Calculated properties

At the DFT-r2SCAN level, Y5Sc4 [I4/mmm] shows a magnetic moment of 0.22 μB/atom.